Computed values

Compound	Case	Theory	Density of states within about 0.4 eV of the Fermi energy [states/eV per atom]
AlB2-type scandium diboride	fluorine atom occupying a boron lattice site (F(B)), site fraction 1/16	HSE12s	0.215